First-principles data

| Crystal | Space group | System | expt. | Theory | Remark | Result |
|---|---|---|---|---|---|---|
| sodium niobate | Pna2$_1$ | - | NaNbO3 (Pbcm): band gap = 3.48 eV | G0W0 with spin-orbit coupling | - | calculated band-gap energy 4.1 eV |
| ZnTi$_4$N$_3$ | P6$_3$/mmc | Co at infinite dilution | - | r2SCAN | - | enthalpy of dissolution per Co atom 0.80 eV; enthalpy of solution of Co at saturation 1.10 eV; volume change per Co solute atom -3.8 Å^3 |
| Li$_4$Ni$_2$Fe$_5$O$_{12}$ | P2$_1$ | - | - | r2SCANh | the magnetic order is undecided | net magnetic moment μ 0.3 μB per atom |
| Li$_2$CaO$_2$ | P$\bar{3}$m1 | - | - | a calculation of Eu²⁺'s light (r2SCAN+U ΔSCF and a learned potential's force constants) | - | spectral width of Eu(II) luminescence at 300 K 283 meV |